formula  case  theory  remark  enthalpy at 298 K relative to the separated reactants [kJ/mol]
the reactant complex of the gas-phase reaction HfCl4 + Si(OOH)(OSiH3)3 → Hf(OOSi(OSiH3)3)Cl3 + HCl  singlet; second reactant: a molecular model of a hydroperoxide; surface modeled: silica  PBE0-D3(BJ)//ωB97X-D3(BJ)  not checked against measurements  -78.1
intermediate structure in the gas-phase conversion of Ru(C$_{6}$H$_{6}$) and H$_{2}$ into RuH$_{2}$(C$_{6}$H$_{6}$) by oxidative addition  triplet state, old and new bonds both present  ωB97M-V//ωB97X-D3(BJ) (ωB97X-V for some structures)  not checked against measurements  -75.7
the reactant complex of the gas-phase abstraction Ir(EtCp)(chd) + CH3 → Ir(cyclo[C(CH2CH2)CHCHCHCH])(chd) + CH4  doublet; chd: 1,3-cyclohexadiene  PBE0-D3(BJ)//ωB97X-D3(BJ)  not checked against measurements  -5.0
initial complex formed between AlF$_{3}$ and HCOOH in the gas phase before protolytic cleavage to Al(HCOO)F$_{2}$ and HF  singlet state  PBE0-D3(BJ)//ωB97X-D3(BJ)  not checked against measurements  -161.9
CoH(CO)$_{3}$···AlH$_{2}$(CH$_{2}$CHCH$_{2}$) product complex formed by gas-phase ligand exchange between Co(CH$_{2}$CHCH$_{2}$)(CO)$_{3}$ and AlH$_{3}$  singlet state  PBE0-D3(BJ)//ωB97X-D3(BJ)  not checked against measurements  -103.0
reactant complex of the gas-phase reaction Hf(N(CH3)2)3Cp + cyclo[OSiH2OSiH2] → Hf(OSiH2OSiH2N(CH3)2)(N(CH3)2)2Cp  singlet; second reactant: a molecular model of a siloxane ring of two Si; surface modeled: silica  PBE0-D3(BJ)//ωB97X-D3(BJ)  not checked against measurements  -73.0
intermediate of the gas-phase ligand exchange Ti(CH3CH(CH3)O)4 + AlH3 → TiH(CH3CH(CH3)O)3 + AlH2(CH3CH(CH3)O)  singlet state, after bond formation but before bond cleavage  PW6B95-D3(BJ)//ωB97X-D3(BJ)  not checked against measurements  -147.8
initial complex formed between MoOF$_{4}$ and CH$_{3}$OH in the gas phase before protolytic cleavage to MoO(CH$_{3}$O)F$_{3}$ and HF  singlet state  PW6B95-D3(BJ)//ωB97X-D3(BJ)  not checked against measurements  -72.0
reactant complex of the gas-phase reaction Si(CH3)3(OCH3) + Si(OH)3(Si(OH)3) → Si(CH3)3(Si(OH)3) + Si(OH)3(OCH3)  singlet; second reactant: a molecular model of an oxygen vacancy, which is an Si-Si bond; surface modeled: silica  r2SCAN-D4//ωB97X-D3(BJ)  not checked against measurements  -41.3
product complex of the gas-phase protolysis Rh(EtCp)(CO)2 + HI → RhI(CO)2 + EtCpH  singlet; EtCpH: 1-ethylcyclopentadiene  ωB97M-V//ωB97X-D3(BJ)  not checked against measurements  -53.5
product complex of the gas-phase silylation Ni(CH2CHCH2)Cp + SiH4 → Ni(CH2CHCH2)(SiH3) + CpH  singlet state  r2SCAN-D4//ωB97X-D3(BJ)  not checked against measurements  11.3
encounter complex for gas-phase conversion of PtCl2(CO)2 and Al(CH3)3 into Pt(CH3)Cl(CO)2 and Al(CH3)2Cl by ligand exchange  spin multiplicity 1  r2SCAN-D4//ωB97X-D3(BJ)  not checked against measurements  -42.3
the reactant complex of the gas-phase oxidative addition Ru(dmbd)(CO)2 + HI → RuH(dmbd)I(CO)2  singlet; dmbd: 2,3-dimethylbutadiene  ωB97M-V//ωB97X-D3(BJ)  not checked against measurements  -67.2
SiH$_{3}$Cl···AlH$_{2}$Cl product complex formed by gas-phase ligand exchange between SiH$_{2}$Cl$_{2}$ and AlH$_{3}$  singlet state  PBE0-D3(BJ)//ωB97X-D3(BJ)  not checked against measurements  -107.3
post-reactive complex for InF3 + Al(CH3)2Cl → InClF2 + Al(CH3)2F (ligand exchange, gas phase)  spin multiplicity 1  PW6B95-D3(BJ)//ωB97X-D3(BJ)  not checked against measurements  -272.0
the product complex of the gas-phase ligand exchange InCl3 + Si2H6 → InHCl2 + SiH3SiH2Cl  singlet  PBE0-D3(BJ)//ωB97X-D3(BJ)  not checked against measurements  -39.2